Computed values

When Hf2VPtSi4 [#6] (uniaxially strained by +2% along [100]) is calculated with LDA, the mean density of states in a window of roughly ±0.2 eV centred on E_F is 0.536 states/eV per atom.
We ran PET-OMat-S (machine-learned potential) on BST50 [#225] (+1.5% [111] uniaxial strain, lateral dimensions fixed) and found that its energy relative to the unstrained structure is 2.786 meV atom⁻¹ and its uniaxial stress (+ tensile, − compressive) is 4.586 GPa.
We ran MACE-MPA-0 (machine-learned potential) on LaGe3 [Pm-3m] and found that its V/N is 22.0 A^3/atom.
When CoAuAl3 [#156] (uniaxially strained by -1% along [0001]) is calculated with LDA, the mean transverse strain ε_trans is 0.244 %.
When D022 titanium trialuminide (uniaxially strained by -2.4% along [110]) is calculated with PET-OMat-S (machine-learned potential), the energy relative to the unstrained structure is 7.224 meV atom⁻¹ and the uniaxial stress (+ tensile, − compressive) is -6.406 GPa.
When C49-titanium disilicide (-3% [010] uniaxial strain, lateral dimensions fixed) is calculated with PBEsol, the mean density of states in a window of roughly ±0.2 eV centred on E_F is 0.267 states/eV per atom.
When SnPb2CGe2 [#156] is calculated with rev-vdW-DF2, the mean density of states in a window of roughly ±0.2 eV centred on E_F is 0.405 states/eV per atom.
When NaNbN2 [#166] is calculated with GW (G₀W₀@PBE), the theoretical band-gap energy is 1.63 eV.
When β-molybdenum diboride is calculated with revPBE, the theoretical band-gap energy is 0.00 eV. Measurements on MoB2 (hexagonal, P6/mmm) find a band gap of 0 eV (metallic, no gap).
We ran r2SCAN on ordered Sn0.625Ge0.375 [#215] and found that its compression modulus is 51 GPa.
When VTiSi2 [#11] is calculated with PBE, the heat of formation is -0.58 eV/atom.
When Cd2Ti2P3Cl3 [#12] is calculated with PBE+D3(BJ), the theoretical E_g (direct) is 0.603 eV.
We ran PET-MAD-S 1.6 (machine-learned potential) on Zr10AlGaPb6 [P-31m] and found that its compression modulus is 91 GPa.
We ran Tersoff (force field) on ordered Ge0.1Si0.9 [#82] ((001) biaxial strain, ε_∥ = -2.4%, ε_⊥ = 0) and found that its energy relative to the unstrained structure is 16.40 meV atom⁻¹ and its average in-plane stress (tensile positive) is -5.681 GPa.
When α-NaOH [Cmcm] (started as Cmcm) is calculated with PBE, the heat of formation is -1.31 eV/atom. As measured, it has a formation enthalpy of -425.61 kJ/mol, or -1.4704 eV/atom (298.15 K).
When Mn2NiCd [#123] is calculated with vdW-DF2, the magnetic moment is 2.01 μB/atom.